Simulation summary

r2SCAN+rVV10 run on I4/mmm Sr₂TiO₄(001) on I4̄2d CuInS₂(110), coincidence cell 2 finished: ideal work of separation = 0.913 J m-2, shortest interatomic distance across the interface = 2.09 Å, interface dipole Δ = -3.12 eV
r2SCAN+rVV10 run on Fm3̄m ThP(100) on P4/mmm TiAl(110) finished: ideal work of separation = 2.40 J m-2, shortest interatomic distance across the interface = 2.57 Å, contact potential Vc = -1.20 eV
r2SCAN+rVV10 run on P-4m2 AlGaAs2(112) [zincblende (110)] on Fm-3m BaSe(100) finished: ideal work of separation = 0.416 J m-2, shortest interatomic distance across the interface = 2.51 Å, interface dipole Δ = 1.59 eV
r2SCAN+rVV10 run on Fm3̄m TiN(100) on P2₁3 FeSi(100) (remark: this method failed a lab check: work of separation) finished: ideal work of separation = 3.36 J m-2
r2SCAN+rVV10 run on Fm-3m ZrN(100) on P63/mmc Pt2B(10-10) finished: ideal work of separation = 2.60 J m-2, shortest interatomic distance across the interface = 1.50 Å, contact potential Vc = -3.26 eV
r2SCAN+rVV10 run on Pt(111) on In2O3(0001) (corundum structure) (remark: this method failed a lab check: a work of adhesion's change between two substrates) finished: ideal work of separation = 1.30 J m-2, adhesion energy Wad (capped at twice the metal's surface energy) = 1.30 J m-2, angle of contact = 112 degrees
r2SCAN+rVV10 run on I-42d CuGaSe2(103) on I-42m Ag2ZnSnS4(103) finished: ideal work of separation = 1.31 J m-2, shortest interatomic distance across the interface = 2.25 Å, interface dipole Δ = 0.0482 eV
r2SCAN+rVV10 run on R3̄ La₄Ti₃O₁₂(0001) on P6₃/mmc MoTe₂(0001) finished: ideal work of separation = 0.416 J m-2, shortest interatomic distance across the interface = 3.42 Å, interface dipole Δ = -0.300 eV